1. Al₆N₅P in P31m: r2SCAN+rVV10 (remark: doubtful) directionally averaged hole effective mass (harmonic mean) 0.859 m0
2. Sc2SSe2 in R-3m: rVV10 directionally averaged hole effective mass (harmonic mean) 0.714 m0, VRH shear modulus G 22.26 GPa, E_VRH 56.21 GPa, elastic constant C11 104.6 GPa, elastic constant C12 28.38 GPa
3. PbB₂SeS₃ in C2: GGA-PBEsol directionally averaged hole effective mass (harmonic mean) 0.509 m0, VRH shear modulus G 26.52 GPa, E_VRH 67.67 GPa, highest zone-center phonon frequency of the computed cell 764.3 cm^-1, mixing enthalpy with respect to I422 PbB₂Se₄ and I422 PbB₂S₄ 3.342 meV per atom, Poisson's ratio (Voigt–Reuss–Hill average) 0.276
4. InBN₂ in P4̄m2: LDA directionally averaged hole effective mass (harmonic mean) 0.320 m0, VRH shear modulus G 121.1 GPa, E_VRH 309.0 GPa, elastic constant C11 416.3 GPa, elastic constant C12 76.04 GPa